Calculated properties

monoclinic Nb4AsP3 (Cm, No. 8) was studied in MACE-MPA-0 (machine-learned potential), where its formation energy per atom equals -0.89 eV atom⁻¹. orthorhombic Sr2NiAlO5 (Ima2, No. 46) was studied in PBE+U, where its formation energy per atom equals -2.68 eV atom⁻¹. Within PW91, tetragonal AgCuCl2 (P4/mmm, No. 123) is found to have a formation energy per atom of -0.32 eV atom⁻¹. LiSnN (P63mc) was studied in r²SCAN, where its formation energy per atom equals -0.30 eV atom⁻¹. monoclinic Ge4SeTe3 (C2/m, No. 12) was studied in LDA, where its formation energy per atom equals -0.15 eV atom⁻¹. Within PBE+U, monoclinic VFeP2O8 (P21/m, No. 11) is found to have a formation energy per atom of -2.50 eV atom⁻¹. MgHg3Ge2Se8 (C2) was studied in PET-OMAD-S+D3(BJ) (machine-learned potential), where its formation energy per atom equals -0.34 eV atom⁻¹. Nb6PbSn (Pm-3) was studied in WC (remark: doubtful: it includes the strain energy of another functional's geometry), where its formation energy per atom equals -0.08 eV atom⁻¹. Within TPSS, Nb3Ir (Pm-3n) (remark: doubtful: it includes the strain energy of another functional's geometry) is found to have a formation energy per atom of -0.42 eV atom⁻¹. Within r2SCAN+rVV10, trigonal SnPtTe4 (P-3m1, No. 164) (remark: doubtful: it includes the strain energy of another functional's geometry) is found to have a formation energy per atom of -0.29 eV atom⁻¹. Within PET-OMat-S (machine-learned potential), Al3PAsSb (P3m1) is found to have a formation energy per atom of -0.36 eV atom⁻¹. trigonal LaBiSc2O6 (P-3m1, No. 164) was studied in PBEsol, where its formation energy per atom equals -2.96 eV atom⁻¹.